Calculated properties

NaLi2BiI6 in R3, +3% biaxial strain in the (0001) plane | GGA-PBEsol | lowest zone-centre optic mode frequency (negative when imaginary) 36.36 cm⁻¹ | ⟨ε∞⟩ 5.090 | mean long-wavelength refractive index 2.256 | linear birefringence (e-ray index minus o-ray index) -0.017
BaCaIrGa in R3m, no. 160 | PET-OMAD-S (machine-learned potential) | lowest zone-centre optic mode frequency (negative when imaginary) 64.23 cm⁻¹
LaZnSi in P6̄m2, no. 187 | r²SCAN | lowest zone-centre optic mode frequency (negative when imaginary) 112.7 cm⁻¹
TiPd₂ in I4/mmm, no. 139 | GGA-PBEsol | lowest zone-centre optic mode frequency (negative when imaginary) 142.5 cm⁻¹
Hf₂CrN₃ in Immm, no. 71, (001)-plane biaxial strain: +1.5%, cell clamped out of plane | r²SCAN | lowest zone-centre optic mode frequency (negative when imaginary) 126.4 cm⁻¹
L12 ScRh₃ | vdW-DF3-opt2 | lowest zone-centre optic mode frequency (negative when imaginary) 153.2 cm⁻¹
TaNiSi in F4̄3m, no. 216, (001)-plane biaxial strain: +2%, cell clamped out of plane | HSE | lowest zone-centre optic mode frequency (negative when imaginary) 218.1 cm⁻¹
Sr4CdHgAs4 in Cm, -1% biaxial strain in the (001) plane | r²SCAN | lowest zone-centre optic mode frequency (negative when imaginary) 47.34 cm⁻¹
VZrCrRu in P4mm, no. 99 | GGA-PBEsol | lowest zone-centre optic mode frequency (negative when imaginary) 113.3 cm⁻¹
Al₅P₂As₂Sb in Imm2, no. 44 | GGA-PBEsol | lowest zone-centre optic mode frequency (negative when imaginary) 61.80 cm⁻¹ | isotropic average of the lattice thermal conductivity tensor at 300 K 22.81 W/(m·K) | average lattice thermal conductivity of the isotopically pure crystal at 300 K 22.96 W/(m·K)
tetragonal scheelite BiVO4 in I41/a, -1% biaxial strain in the (001) plane | r²SCAN | lowest zone-centre optic mode frequency (negative when imaginary) 63.44 cm⁻¹ | ⟨ε∞⟩ 6.454 | mean long-wavelength refractive index 2.541 | linear birefringence (e-ray index minus o-ray index) -0.208 [experimental value: unstrained BiVO4 (phase not stated): refractive index 2.45 (single crystal, at 670 nm, mean refractive index)]
PbRuTeO₆ in P312, no. 149, -1% (0001) biaxial strain | HSE | lowest zone-centre optic mode frequency (negative when imaginary) 69.71 cm⁻¹
In₄NP₂As in P3m1, no. 156, at the lattice parameters of In₄NP₂Sb | r²SCAN | lowest zone-centre optic mode frequency (negative when imaginary) 41.94 cm⁻¹
GdCuO₂ in P6₃/mmc, no. 194, (0001)-plane biaxial strain: -3%, cell clamped out of plane | GGA-PBEsol | lowest zone-centre optic mode frequency (negative when imaginary) 16.07 cm⁻¹
Al4NP2As in R3m, at 6 GPa | r²SCAN | lowest zone-centre optic mode frequency (negative when imaginary) 68.96 cm⁻¹
Co₂MoSi₃ in P4̄m2, no. 115 | r²SCAN | lowest zone-centre optic mode frequency (negative when imaginary) 210.3 cm⁻¹
Hf4C3N in P4/mmm | PET-MAD-S 1.6 (machine-learned potential) | lowest zone-centre optic mode frequency (negative when imaginary) 98.84 cm⁻¹
ZnAl₄Sb₄S in R3m, no. 160, strained +1.12% in shear between [0001] and [11̄00] | HSE | lowest zone-centre optic mode frequency (negative when imaginary) 39.39 cm⁻¹
Tl₃VSe₄ in I4̄3m, no. 217, +4.5% (111) biaxial strain | r²SCAN | lowest zone-centre optic mode frequency (negative when imaginary) 25.86 cm⁻¹ | ⟨ε∞⟩ 7.778 | mean long-wavelength refractive index 2.789
TiVSi in P4/nmm, +2% uniaxial strain along [100] | r²SCAN | lowest zone-centre optic mode frequency (negative when imaginary) 167.3 cm⁻¹
gamma-caesium lead triiodide, -0.5% (001) biaxial strain | HSE | lowest zone-centre optic mode frequency (negative when imaginary) 14.80 cm⁻¹
MgRuCoSi in F4̄3m, no. 216 | GGA-PBEsol | lowest zone-centre optic mode frequency (negative when imaginary) 212.6 cm⁻¹ | electron-phonon coupling constant λ 0.178 | average distance an electron travels between collisions at 300 K 19.05 nm
ZrPt₂O₆ in P3̄1m, no. 162 | PET-OMat-S (machine-learned potential) | lowest zone-centre optic mode frequency (negative when imaginary) 149.8 cm⁻¹ | isotropic average of the lattice thermal conductivity tensor at 300 K 20.84 W/(m·K) | κL perpendicular to c at 300 K 24.02 W/(m·K) | lattice thermal conductivity κL along c at 300 K 14.49 W/(m·K) | average lattice thermal conductivity of the isotopically pure crystal at 300 K 21.21 W/(m·K)
hexagonal lanthanum sesquioxide, +1.5% axial strain along [11̄00] at fixed cross-section | GGA-PBEsol | lowest zone-centre optic mode frequency (negative when imaginary) 101.3 cm⁻¹ | ⟨ε∞⟩ 4.878 | mean long-wavelength refractive index 2.208 [experimental value: unstrained La2O3 (P-3m1): electronic permittivity 4 (from refractive index squared), refractive index 1.89 (at 2000 nm)]